Calculated properties

Si (space group P6₃/mmc), Ti substituting for Si at the I3-type (T2) stacking fault on the (0001) plane, charge state 0 by PBEsol on rescaled r²SCAN geometries (VASP) (remark: not checked against measurements) → E_seg at the site nearest the fault plane, negative for binding 0.087 eV, E_seg at the most stable site near the fault, negative for binding 0.073 eV
pseudomorphic double layer of palladium on the (0001) surface of ruthenium by RPBE (remark: the added element's arrangement is assumed) → E_vac − E_F 5.1 eV
bare Co(0001), reaction Ru(C6H6)(chd) → Ru(chd)* + C6H6* (Ru(C6H6)(chd) = (benzene)(1,3-cyclohexadiene)ruthenium), 0.84 nm² cell by rev-vdW-DF2//r²SCAN+rVV10 (remark: not checked against measurements) → E(adsorbed products) − E(separated reactants), with the surface annealed -2.39 eV
an isolated pair of neutral Nb and Cd atoms, lowest electronic state found, the interaction energy over the bare nuclei's repulsion by scalar-relativistic r²SCAN (remark: not checked against measurements) → Coulomb screening factor for atoms 0.3 Å apart 0.122, Coulomb screening factor for atoms 0.35 Å apart 0.0978, Coulomb screening factor for atoms 0.4 Å apart 0.0771, Coulomb screening factor for atoms 0.45 Å apart 0.0615, Coulomb screening factor for atoms 0.5 Å apart 0.0502, Coulomb screening factor for atoms 0.6 Å apart 0.0347
HfO₂ in the polar orthorhombic Pca2_1 structure with Al replacing 12.5% and Ti replacing 6.25% of the cations, charge-balanced by vacancies on 3.12% of the O sites, stress-free, single Hf₂₆Al₄Ti₂O₆₂ special quasirandom structure, collective polarization reversal through the nonpolar tetragonal intermediate by r²SCAN+rVV10 (remark: not checked against measurements; the polar phase is strongly distorted; includes an atom's hop to another site; the tetragonal structure is distorted) → ferroelectric switching energy barrier 22.4 meV per formula unit, ΔE between final and initial polarization states, E_final − E_initial, with dopants kept on their original sites 5.0 meV per formula unit, c-axis spontaneous polarization, half the polarization change on switching 32.2 μC/cm²
strontium aluminum germanide (SrAlGe) (space group P-6m2), r²SCAN geometry by LAK (remark: the lattice has imaginary phonons at 295 K in one or more functionals) → Sharvin conductance per unit area through the (0001) plane 0.293 ×10¹⁵ S/m², Sharvin conductance per unit area through the (10-10) plane 0.404 ×10¹⁵ S/m², Sharvin conductance per unit area through the (11-20) plane 0.401 ×10¹⁵ S/m², Sharvin conductance per unit area through the (10-11) plane 0.373 ×10¹⁵ S/m²
single As-for-Ni substitution 4.0 Å under the mixed Ni–Si termination of NiSi(111), crystal axes b, a, c in order of increasing length by rev-vdW-DF2 (remark: this method missed its lab check on pure metals; metastable, as a structure with a displaced host atom lies over 1 eV lower) → E_sub (As from AsH₃(g) − 3/2 H₂(g), Ni to FM bulk Ni) 2.44 eV
amorphous Ga2O3, nearest metal to an H on metal at an O vacancy holding one H (charge -1; with two electrons trapped on metals) by LAK ΔSCF on r²SCAN geometries (remark: not checked against measurements; a learned potential made the glass; some sites include a lasting rearrangement of the glass; most sites are probably less stable than at charge +1) → dispersion (1 s.d.) of gallium 2p core-level shifts among the 10 such sites occupied by gallium 0.28 eV